Calculated properties

Calculations on an H atom (neighbours Zn at 1.63 Å (which has 3 O), Zn at 1.69 Å (3 O), Zn at 2.20 Å (3 O); nearest O at 2.74 and 2.77 Å) at an O vacancy holding one H (charge -1; as H on metal; the missing O was bonded to 4 Zn; nearest metals Zn at 1.8 Å, Zn at 1.8 Å, Zn at 2.0 Å, Zn at 2.1 Å and Zn at 2.9 Å) in amorphous InZnO_x (In/Zn = 1/2) with DFT-r2SCAN (remark: such values missed their lab check, which had only other elements; a learned potential made the glass; it may ionize in a larger cell; metals trap two of the electrons, and in HSE06 such forms are almost never as stable as charge +1) yield a NQCC C_Q for ²H of 0.056 MHz and a η_Q of 0.70.

With rev-vdW-DF2, we obtain for the band of the N-C stretch of CH3 bonded to N (mixed with the N-C stretch of CH2 bonded to C and N; C-C stretch of CH3 bonded to C; the higher in wavenumber of 2 such; one mode per cell) at the reacting site before the step N-Hf(NH2)(NEtMe)2* + NH3 → N-Hf(NH2)2(NEtMe)* + HNEtMe (earlier: Hf(NEtMe)4 binds at N-H and loses NEtMe as HNEtMe, then NH3 replaces the grafted group's NEtMe with NH2, releasing HNEtMe) on β-Si₃N₄(0001) with surface densities of 6.0 nm⁻² for NH₂ and 6.0 nm⁻² for NH (cell covering 1.5 square nanometres) a ⟨d⟩ of the stretching bonds of 1.456 Å.

Calculations on a surface O atom (bonded to H and 2 Hf; accepting an H bond from O; 0.2 Å below the adsorbate-free surface's top heavy atom) beside reacted HF (split into F (on Hf) and H (on O)) on hydroxylated monoclinic HfO₂(001) surface (7.6 bridging OH/nm²) (at a coverage of 0.95/nm²) with PBEsol ΔSCF on r²SCAN+rVV10 geometries (remark: its lab check passed, but had no case like this; other products may be lower) yield an O 1s core ionization energy (relative to the vacuum level of the surface with no adsorbate, calibrated using one experimental peak) of 537.21 eV and a ΔBE(O 1s) vs. the substrate peak of 1.81 eV.

With HSE06 (relaxed in HSE06) + transition-state theory with r²SCAN prefactors, we obtain for O_i in a-In-Ga-Zn-O (In:Ga:Zn = 1:1:4) (site mean) (remark: a learned potential made the glass; not checked against measurements; it may sooner change its charge at some sites; a lower hop is often missed) a log₁₀ of the minimum-barrier hop rate (per s) of the spare O²⁻ ion, charge -2, at 100 °C of 2.9, a log₁₀ of the minimum-barrier hop rate (per s) of the spare O²⁻ ion, charge -2, at 250 °C of 5.7 and a log₁₀ of the minimum-barrier hop rate (per s) of the spare O²⁻ ion, charge -2, at 400 °C of 7.3.

With PBEsol ΔSCF on r²SCAN geometries, we obtain for an O atom (bonded to 2 Hf at 1.96 to 1.98 Å with an angle of 107°; 2.3 Å from the defect's centre; 3.4 Å into the monoclinic HfO2(001) from the electrode's outer plane) at an O vacancy (2.1 Å into the monoclinic HfO2(001) from the electrode's outer plane) in a stack of monoclinic-phase HfO₂(001) capacitor with TaC(001) electrodes (remark: atoms' shifts narrowly missed their lab check; one small model of the interface; the stack has a lower, rebuilt form; atoms move off their sites; the shift's zero is unsure by a few tenths of an eV) an O 1s core-level shift relative to the mean binding energy 3 to 5.5 Å from the metal in defect-free monoclinic HfO₂(001) of -0.73 eV, an O 1s core-level shift in the initial-state approximation, referenced to the average over sites 3–5.5 Å from the metal in defect-free m-HfO₂(001) of -0.61 eV and a final-state relaxation contribution to the O 1s binding energy shift relative to the average for atoms 3 to 5.5 Å from the metal in pristine monoclinic HfO₂(001) of -0.12 eV.

With DFT-PBEsol, we obtain for a single Bi adatom at a B step (with a triangular microfacet) of Cu(111) (remark: the same calculation in r2SCAN+rVV10 missed its lab check on metal adatoms) an adatom binding energy at the foot of the step, relative to the free atom (negative if bound) of -4.051 eV.

With transition-state theory with Eckart tunneling on r²SCAN-D4//ωB97X-D3(BJ), we obtain for the gas-phase ligand exchange SiH3Br + AlH3 → SiH4 + AlH2Br (remark: not checked against measurements; overstated, as the saddle lies below the reactants) a base-10 logarithm of the limiting high-pressure rate constant k_∞ in cm³ molecule⁻¹ s⁻¹ at 100 °C of -11.4, a base-10 logarithm of the limiting high-pressure rate constant k_∞ in cm³ molecule⁻¹ s⁻¹ at 200 °C of -11.6, a base-10 logarithm of the limiting high-pressure rate constant k_∞ in cm³ molecule⁻¹ s⁻¹ at 300 °C of -11.7 and a base-10 logarithm of the limiting high-pressure rate constant k_∞ in cm³ molecule⁻¹ s⁻¹ at 400 °C of -11.8.

With DFT-HSE06, we obtain for Mn_Ga–Cd_Ga in GaN (gallium nitride) (charge -1, spin 2, about Cs symmetry, nucleus: Ga with 4 N at 1.91 to 1.95 Å, 3.21 Å from the atom with the most spin, mean of 2 alike) (remark: the isotropic part lacks core polarization) a ⁶⁹Ga A-tensor eigenvalue of least magnitude of 9.32 MHz, a gallium-69 hyperfine parameter along the principal axis of second-strongest coupling of 10.1 MHz and a largest-magnitude principal value of the ⁶⁹Ga hyperfine tensor of 11.9 MHz.

With ωB97M-V//ωB97X-D3(BJ), we obtain for the gas-phase dissociative ionization e⁻ + Ti(SiH3)(NMe2)3 → Ti(SiH3)(NMe2)2⁺ (rearranged) + NMe2 + 2 e⁻ (remark: not checked against measurements; a ground state's spin is unsure) a thermochemical onset at 0 K of 9.45 eV.

Calculations on the band of the O-H stretch of OH bonded to Si (one mode per cell) at the reacting site before the step Hf-O-H* + HfCl4 → Hf-O-HfCl3* + HCl (earlier: HfCl4 binds at O-H and loses Cl as HCl, then H2O replaces the grafted group's Cl with OH, releasing HCl (three times)) on low-cristobalite SiO₂(101) (single-silanol coverage: 4.9 nm⁻²) (cell covering 1.6 square nanometres) with r²SCAN+rVV10 (remark: such values missed their lab check in r2SCAN+rVV10) yield a harmonic vibrational frequency of 3795 cm⁻¹, an anharmonicity-corrected wavenumber (Morse model) of 3608 cm⁻¹ and a vibrational wavenumber in the harmonic approximation with hydrogen exchanged for deuterium of 2763 cm⁻¹.

With r²SCAN+rVV10, we obtain for a surface Zr atom (bonded to 6 O, and to Cl of the adsorbate; 1.3 Å below the adsorbate-free surface's top heavy atom; one of 4 alike) beside reacted GeCl4 (split into Cl3Ge (on O and Zr) and Cl (on Zr)) on clean monoclinic ZrO₂(1̄11) slab (at a coverage of 0.75/nm²) (remark: other products may be lower) a shortest Zr-O bond distance of 2.05 Å, a longest Zr–O bond length of 2.22 Å and a d(Zr–Cl_ads) of 2.63 Å.

With rev-vdW-DF2, we obtain for the reaction cyclo[C(CH)CHCHCHCH]* + O* → cyclo[C(C)CHCHCHCH]* + OH* on Rh(100) (remark: not checked against measurements) a reaction energy at infinite separation of the adsorbed species of -0.09 eV.

Calculations on Pt_Al in corundum (alumina) (charge 0, spin 1/2, about C1 symmetry, nucleus: O with 3 Al at 1.80 to 1.92 Å and 1 Pt at 2.14 Å, 2.14 Å from the atom with the most spin) with r²SCAN on HSE06 geometries (remark: in a test radical the isotropic part was over 25% off the all-electron value) yield an a_iso(¹⁷O) of -107 MHz and a ¹⁷O anisotropic HFCC A_aniso (A∥ = A_iso + 2A_aniso) of -25.1 MHz.

Calculations on an O atom (bonded to 1 Ga and 2 Zn; to 2 Ga and 2 Zn without the defect; 2.13 Å from the defect) at an O vacancy (charge 0; the missing O was bonded to 2 Ga and 2 Zn; nearest metals Zn at 2.1 Å, Ga at 2.2 Å, Ga at 2.2 Å, Zn at 2.3 Å and Ga at 3.5 Å) in amorphous Ga-Zn oxide (Ga:Zn = 2:1) with HSE06 on r²SCAN geometries (remark: such values missed their lab check; a learned potential made the glass; the sign means little, as η is near 1) yield a ¹⁷O quadrupole coupling C_Q (eQV_zz/h) of -4.88 MHz.

With r²SCAN molecular dynamics, we obtain for the recoil ejection of AlF from the surface of initially adsorbate-free Al(111) slab with F added at an areal density of 21.8 nm⁻² (recoil of 12.74 eV along the outward normal given to the entire AlF group with the ligands it shares with neighbours, 3 Al–Al, 5 Al–F and 1 F–Al bonds to the surface, Al 1.01 Å beneath the top atom, cell area 0.83 nm², 0 K, one trajectory, leaving fragment counted as the kicked atoms and ligands that stayed on, excluding any that detached) a maximum backward pull on the departing fragment of 6.99 eV/Å and a rise of the leaving fragment at the point of greatest force pulling it back of 0.53 Å.

With RPBE, we obtain for fcc Ag Σ11 (113)[11̄0] symmetric tilt grain boundary containing Cl solute (1 solute atom per 0.70 nm²) (remark: the same calculation in r2SCAN missed its lab check) a solute binding energy at the most stable site relative to a substitutional site in bulk Ag, negative if bound of -0.19 eV.

With transition-state theory with Eckart tunneling on PW6B95-D3(BJ)//ωB97X-D3(BJ), we obtain for the oxidative-addition channel of the gas-phase Rh(acac)(CO) + HF reaction leading to RhH(acac)F(CO) (acac: acetylacetonate) (remark: the same calculation in ωB97M-V missed its lab check on rates; may be far slower at low pressure) a base-10 logarithm of the limiting high-pressure rate constant k_∞ in cm³ molecule⁻¹ s⁻¹ at 100 °C of -16.2, a base-10 logarithm of the limiting high-pressure rate constant k_∞ in cm³ molecule⁻¹ s⁻¹ at 200 °C of -15.6, a base-10 logarithm of the limiting high-pressure rate constant k_∞ in cm³ molecule⁻¹ s⁻¹ at 300 °C of -15.1 and a base-10 logarithm of the limiting high-pressure rate constant k_∞ in cm³ molecule⁻¹ s⁻¹ at 400 °C of -14.8.

Calculations on a Cl atom (bonded to 2 Al of the surface) of the adsorbed product of the step TiCl4 → TiCl3* + Cl* on clean (101̄0)-oriented AlN surface (at a coverage of 1.08/nm²) with r²SCAN ΔSCF on r²SCAN+rVV10 geometries (remark: not checked against measurements; the product may have lower forms) yield a Cl 2p3/2 core-electron binding energy shift (ΔCEBE) relative to Cl bound to Ti in an isolated TiCl₄ molecule of -2.44 eV, an initial-state contribution to the chlorine 2p3/2 chemical shift from chlorine bonded to titanium in TiCl₄ vapour of -1.41 eV and a final-state contribution to the Cl 2p3/2 core-level shift relative to Cl bonded to Ti in gas-phase TiCl₄ of -1.03 eV.

Calculations on an In atom (with a share of the trapped electrons; neighbours O at 2.14, 2.16, 2.33 and 2.48 Å; nearest metal In at 2.90 Å; 4.56 Å from the defect) at interstitial H (charge -1; as a hydroxyl; nearest metals Ga at 2.4 Å, In at 2.4 Å, In at 2.5 Å, In at 2.7 Å and In at 3.5 Å) in amorphous InGaO_x (In/Ga = 3/1) with DFT-r2SCAN (remark: a learned potential made the glass; metals trap two of the electrons, and in HSE06 such forms are almost never as stable as charge +1; includes a lasting rearrangement of the glass) yield an increase in s-electron count within the atomic sphere relative to the same atom without the defect of 0.21.

Calculations on gaseous Co(OAc)3 (name: tris(acetato)cobalt) with G0W0@ωB97X-D3(BJ)//ωB97X-D3(BJ) (remark: not checked against measurements) yield a vertical ionization energy from occupied level 13 (counted from the HOMO, degenerate levels as one) of 16.2 eV, a vertical ionization energy from occupied level 14 (counted from the HOMO, degenerate levels as one) of 16.6 eV, a vertical ionization energy from occupied level 15 (counted from the HOMO, degenerate levels as one) of 16.8 eV, a vertical ionization energy from occupied level 16 (counted from the HOMO, degenerate levels as one) of 18.4 eV, a vertical ionization energy from occupied level 17 (counted from the HOMO, degenerate levels as one) of 18.8 eV and a vertical ionization energy from occupied level 18 (counted from the HOMO, degenerate levels as one) of 24.5 eV.

Calculations on CH₃O-precovered (8.6 nm⁻²), Al-terminated Al₃Ta(110) with adsorbed Al(CH₃)₃ (1.4 nm² of surface per periodic cell) with r²SCAN+rVV10//rev-vdW-DF2 (remark: the same calculation in rev-vdW-DF2 missed its lab check on clean surfaces; an adsorbed state may be short-lived; the layer has a lower arrangement that the search missed) yield a surface binding energy of the adsorbate, E_b (negative if bound) of -0.52 eV.

Calculations on the gas-phase oxidative addition Ru(Me-amd)2(CO) + HCl → RuH(Me-amd)2Cl(CO) (Me-amd: N,N'-dimethylacetamidinate) with ωB97M-V//ωB97X-D3(BJ) (remark: this method missed its lab check on transition metals' reaction enthalpies; a species has a lower, rearranged form; the path may end in a higher isomer of the product) yield a Gibbs free energy of the products relative to the reactants at 100 °C and 1 bar of 0.3 kJ mol⁻¹, a Gibbs free energy of the products relative to the reactants at 200 °C and 1 bar of 16.4 kJ mol⁻¹ and a Gibbs free energy of the products relative to the reactants at 300 °C and 1 bar of 32.1 kJ mol⁻¹.

Calculations on antipolar orthorhombic (Pbca) Hf0.75Zr0.25O2 with La on 12.5% of the cation sites and compensating vacancies on 3.12% of the O sites (stress-free, one quasi-random Hf21Zr7La4O62 cell) with r²SCAN+rVV10 yield a cell volume normalised by the number of cation sites of 34.48 Å^3.

With LAK on r²SCAN geometries, we obtain for an O atom (bonded to 1 In and 3 Zn at 1.95 to 2.13 Å) in non-crystalline In–Ga–Zn oxide with [In]:[Ga]:[Zn] = 2:1:3 (pristine structure from quench run 6) (remark: such values missed their lab check; a learned potential made the glass) a ¹⁷O quadrupole coupling C_Q (eQV_zz/h) of 2.37 MHz.